Calculated properties

An O atom (bonded to 2 In, 1 Ga and 1 Zn; 2.89 Å from the defect) at interstitial H (charge -1; as H on metal; nearest metals Zn at 1.7 Å, In at 1.9 Å, Zn at 2.6 Å, Ga at 2.8 Å and Ga at 3.0 Å) in a-InGaZnO4 obtained at a quenching rate of 270 K ps⁻¹ was studied in HSE06 on r2SCAN geometries (remark: such values missed their lab check; a learned potential made the glass; usually not the lowest form at this charge; the sign means little, as η is near 1), where its oxygen-17 quadrupolar coupling C_Q equals -3.00 MHz.